First-principles data

HISS run on BaSr3AsBiO (I4mm) finished: bulk modulus B0 = 42 GPa
rVV10 run on ZnSiSe3 (R-3) finished: bulk modulus B0 = 43 GPa
DFT (PBEsol) run on GeSn3O8 (Pmmm) finished: bulk modulus B0 = 198 GPa
DFT (PBEsol) run on CsLaSe2O8 (P-3m1) finished: bulk modulus B0 = 18 GPa
DFT (PBEsol) run on GaAlIn2As2PSb (Pm) finished: bulk modulus B0 = 59 GPa
DFT (PBEsol) run on SrCu2Ga3 (P6/mmm) finished: bulk modulus B0 = 80 GPa
r2SCAN meta-GGA run on SnCd4Se2Te3 (R3m) finished: bulk modulus B0 = 57 GPa
SevenNet-0+D3(BJ) (machine-learned potential) run on BaAl2SnO6 (P-3m1) (remark: doubtful: the cell is unstable against strain in DFT) finished: bulk modulus B0 = 137 GPa
PET-OMat-S (machine-learned potential) run on HgMg3SeTe3 (P3m1) finished: bulk modulus B0 = 36 GPa
vdW-DF3-opt1 run on KCdP (P63/mmc) finished: bulk modulus B0 = 34 GPa
DFT (PBEsol) run on NaIrSe2 (R-3m) finished: bulk modulus B0 = 60 GPa
MACE-MPA-0 (machine-learned potential) run on Sc4P3S (Cmmm) finished: bulk modulus B0 = 94 GPa
MACE-MPA-0 (machine-learned potential) run on Ca3Al4Sn2 (P-62m) finished: bulk modulus B0 = 46 GPa
GAM run on CaCu2Se2 (P-3m1) finished: bulk modulus B0 = 45 GPa
DFT (PBEsol) run on Gd3InO (P-4m2) finished: bulk modulus B0 = 84 GPa
PET-OMAD-S (machine-learned potential) run on HfZr3Ge4Sb4 (I4mm) finished: bulk modulus B0 = 101 GPa
DFT (PBEsol) run on TaCuAl (P4/nmm) finished: bulk modulus B0 = 144 GPa
PET-OMAD-S (machine-learned potential) run on LaRhGa6 (P4/mmm) finished: bulk modulus B0 = 81 GPa
DFT (PBEsol) run on MnCr2Te4 (P-1) finished: bulk modulus B0 = 48 GPa
HSE06 hybrid DFT run on V2WRh (P4/mmm) finished: bulk modulus B0 = 260 GPa
DFT (PBEsol) run on Ta4Pd (Fmmm) finished: bulk modulus B0 = 211 GPa
PET-MAD-S 1.6 (machine-learned potential) run on Ga3Al2P2N3 (R3m) finished: bulk modulus B0 = 126 GPa
HSE06 hybrid DFT run on CaLa2Au (R-3m) finished: bulk modulus B0 = 20 GPa
DFT (PBEsol) run on Ti2Ni2GeSi (P4mm) finished: bulk modulus B0 = 171 GPa